We ran PET-OMat-S (machine-learned potential) on LiSr4GaAs4 [Cm] and found that its G_VRH is 23.13 GPa, its VRH-averaged elastic modulus E is 57.19 GPa and its maximum zone-centre vibrational frequency of the computational cell is 424.0 cm-1. When rhombohedral Mo₂AlN₃ [R32, rhombohedral] is calculated with PET-OMat-S (machine-learned potential), the G_VRH is 110.7 GPa, the VRH-averaged elastic modulus E is 295.5 GPa, the stiffness matrix element C11 is 405.0 GPa, the stiffness matrix element C12 is 193.9 GPa, the stiffness matrix element C13 is 245.5 GPa and the stiffness matrix element C33 is 547.0 GPa. We ran PET-OMat-S+D3(BJ) (machine-learned potential) on Cs2Y2Cd2TeSe5 [Amm2] and found that its G_VRH is 8.27 GPa, its VRH-averaged elastic modulus E is 22.16 GPa, its maximum zone-centre vibrational frequency of the computational cell is 210.9 cm-1, its ΔE_mix vs. Cmcm CsYCdSe₃ and Cmcm CsYCdTe₃ is 13.35 meV atom⁻¹, its ν_VRH is 0.340 and its vL (polycrystal) is 2.585 km s⁻¹. We ran PBE on Sc3AlN4 [Pmmm] and found that its G_VRH is 152.1 GPa and its VRH-averaged elastic modulus E is 366.1 GPa. When Ag2CuAl [P3m1] is calculated with PET-OMat-S (machine-learned potential), the G_VRH is 32.52 GPa, the VRH-averaged elastic modulus E is 87.89 GPa, the stiffness matrix element C11 is 135.0 GPa, the stiffness matrix element C12 is 79.47 GPa, the stiffness matrix element C13 is 73.24 GPa and the stiffness matrix element C33 is 166.8 GPa. We ran PET-OMat-S+D3(BJ) (machine-learned potential) on orthorhombic GaIn₃Sb₃As [Aem2, orthorhombic] and found that its G_VRH is 21.95 GPa, its VRH-averaged elastic modulus E is 56.81 GPa, its maximum zone-centre vibrational frequency of the computational cell is 225.7 cm-1 and its ΔE_mix vs. Pmm2 GaIn₃As₄ and Pmm2 GaIn₃Sb₄ is 5.426 meV atom⁻¹. We ran MACE-MPA-0 (machine-learned potential) on hexagonal Ti₃Co₃GeSi₂ [P6̄, hexagonal] and found that its G_VRH is 75.19 GPa, its VRH-averaged elastic modulus E is 198.9 GPa, its stiffness matrix element C11 is 264.9 GPa, its stiffness matrix element C12 is 121.8 GPa, its stiffness matrix element C13 is 166.0 GPa and its stiffness matrix element C33 is 244.1 GPa. We ran PET-OMAD-S (machine-learned potential) on orthorhombic In₄GaSb₄P [Imm2, orthorhombic] and found that its G_VRH is 19.77 GPa, its VRH-averaged elastic modulus E is 51.72 GPa, its maximum zone-centre vibrational frequency of the computational cell is 291.4 cm-1 and its ΔE_mix vs. Imm2 In₄GaP₅ and Imm2 In₄GaSb₅ is 32.98 meV atom⁻¹. We ran PET-OMat-S (machine-learned potential) on Ge2SnN4 [R3m] and found that its G_VRH is 120.4 GPa, its VRH-averaged elastic modulus E is 297.0 GPa, its stiffness matrix element C11 is 377.0 GPa, its stiffness matrix element C12 is 109.7 GPa, its stiffness matrix element C13 is 76.06 GPa and its stiffness matrix element C33 is 393.6 GPa. We ran PET-OMAD-S (machine-learned potential) on orthorhombic Y₂Al₃In₃N₈ [Cmm2, orthorhombic] and found that its G_VRH is 46.48 GPa, its VRH-averaged elastic modulus E is 126.0 GPa and its maximum zone-centre vibrational frequency of the computational cell is 674.1 cm-1. When tetragonal Fe₇CoNi₆ [P4/mmm, tetragonal] is calculated with EAM (force field), the G_VRH is 51.04 GPa, the VRH-averaged elastic modulus E is 136.5 GPa, the stiffness matrix element C11 is 256.9 GPa, the stiffness matrix element C12 is 35.72 GPa, the stiffness matrix element C13 is 124.5 GPa and the stiffness matrix element C33 is 170.4 GPa. When monoclinic Sn₃S₄Se₂ [Cm, monoclinic] is calculated with PET-OMat-S+D3(BJ) (machine-learned potential), the G_VRH is 19.80 GPa, the VRH-averaged elastic modulus E is 50.11 GPa and the ν_VRH is 0.265. When orthorhombic ScTaN₂O [Cmmm, orthorhombic] is calculated with PBE, the G_VRH is 37.59 GPa, the VRH-averaged elastic modulus E is 104.1 GPa, the maximum zone-centre vibrational frequency of the computational cell is 849.8 cm-1, the ν_VRH is 0.384, the vL (polycrystal) is 6.083 km s⁻¹ and the vt (polycrystal) is 2.637 km s⁻¹. When In4GaP2As3 [R3m] is calculated with PET-OMat-S (machine-learned potential), the G_VRH is 28.54 GPa, the VRH-averaged elastic modulus E is 72.65 GPa, the stiffness matrix element C11 is 94.69 GPa, the stiffness matrix element C12 is 34.59 GPa, the stiffness matrix element C13 is 28.16 GPa and the stiffness matrix element C33 is 108.2 GPa. When rhombohedral ordered Mg₀.₆Zn₀.₄O [R3̄m, rhombohedral] is calculated with SevenNet-l3i5 (machine-learned potential), the G_VRH is 77.99 GPa, the VRH-averaged elastic modulus E is 200.1 GPa, the stiffness matrix element C11 is 273.0 GPa, the stiffness matrix element C12 is 97.85 GPa, the stiffness matrix element C13 is 88.68 GPa and the stiffness matrix element C33 is 285.8 GPa. We ran MACE-MPA-0 (machine-learned potential) on rhombohedral AlInGa₂O₆ [R3, rhombohedral] and found that its G_VRH is 84.92 GPa, its VRH-averaged elastic modulus E is 220.7 GPa, its maximum zone-centre vibrational frequency of the computational cell is 650.2 cm-1, its ΔE_mix vs. R32 InGaO₃ and R32 AlGaO₃ is 6.295 meV atom⁻¹, its ν_VRH is 0.300 and its vL (polycrystal) is 7.002 km s⁻¹.